NbAu2Ag in R3m
functional: HSE06
density of electronic states g(E) within roughly 0.2 eV on either side of the Fermi level: 0.421 states/eV per atom
average vF: 7.059 10⁵ m/s

Pt2NiCu5 in P-4m2, Mn replacing Cu (site 3 of 6), doped with 5% manganese
functional: r2SCAN
density of electronic states g(E) within roughly 0.4 eV on either side of the Fermi level: 0.557 states/eV per atom
spin polarization near the Fermi level: -31.56 %
net μ_spin per cell: 8.206 Bohr magnetons
largest local spin magnetic moment μ_spin: 4.052 Bohr magnetons

MgCd4SeTe4 in Cm
functional: PET-OMat-S+D3(BJ) (machine-learned potential)
E_form: -0.48 eV atom⁻¹

InAl2PSb2(11-20) surface in P3m1, film thickness 4.3 Å
functional: HSE06
conduction band minimum below the vacuum level: 3.46 eV

ordered CdS0.8Se0.2(11-20) surface in R-3m, film thickness 7.7 Å
functional: PBEsol
surface energy: 0.62 J/m²

CeNi2Al3 in P6/mmm, neutral antisite Ce on the Ni sublattice, pure-element reservoirs, 36-atom supercell
functional: r2SCAN
formation energy E_f: 3.35 eV

K2Li4AsSb in Pmm2, Si replacing Sb, site fraction 1/4
functional: HSE06
remark: doubtful
calculated maximum gap around the Fermi energy: 0.620 eV

ordered CoGa0.8Al0.2(1 1 0) surface in P4/mmm, film thickness 4.0 Å
functional: PBEsol
average distance from each atom to its closest neighbor: 2.471 Å
height difference between the highest and lowest nuclei in the film: 2.521 Å
shortest interatomic distance d_min: 2.441 Å

Zr4Ag in I4/mmm, neutral interstitial C, 25-atom host supercell
functional: LDA
density of electronic states g(E) within roughly 0.4 eV on either side of the Fermi level: 0.979 states/eV per atom

PdAu2Zn6(1 0 0) surface in C2/m, film thickness 16.7 Å
functional: optPBE-vdW
work function: 4.46 eV

Ga5Al3N6P2 in Cm, Sn replacing P (next to 3 Al and 1 Ga), site fraction 1/4
functional: PET-OMat-S (machine-learned potential)
energy of substitution: 4.10 eV

CaAuAl4Ge2 in R-3m, Pb substituting for Al (next to 1 Au and 3 Ge), 1 in 16
functional: HSE06
density of electronic states g(E) within roughly 0.4 eV on either side of the Fermi level: 0.145 states/eV per atom

Ni5GeAs in P4/mmm, neutral As interstitial, 28-atom cell, from the pure elements
functional: MACE-MPA-0 (machine-learned potential)
formation energy E_f: 1.69 eV

Cd4Hg4S5Te3 in Pm, Sb replacing Te (site 1 of 3), site fraction 1/6
functional: r2SCAN+D3(BJ)
remark: doubtful: the moment doesn't fit the electron count, so bands are partly filled on this k-mesh
calculated E_gap (HOMO-LUMO): 0.000 eV

tetragonal VIr, Au replacing vanadium, site fraction 1/16
functional: r2SCAN
energy of substitution: 1.70 eV

InSnBi, thin film exposing the (100) face, thickness ≈ 9 Å, Au substituted for the outermost In
functional: HSE06
work function: 4.34 eV